First-principles data

## amorphous InGaZnO4 with a low mass density of 5.24 g cm⁻³, 16 O atoms (those within 4 Å of the defect) at an O vacancy holding two H (charge 0; as two H on metals; the missing O was bonded to 2 Ga and 1 Zn; nearest metals Ga at 1.9 Å, Zn at 2.1 Å, Ga at 2.2 Å, In at 3.4 Å and Ga at 3.7 Å)
DFT-r2SCAN results
remark: not checked against measurements; a learned potential made the glass
initial-state ⟨EB(defect) − EB(no defect)⟩ for the O 1s level of the same atoms: 0.01 eV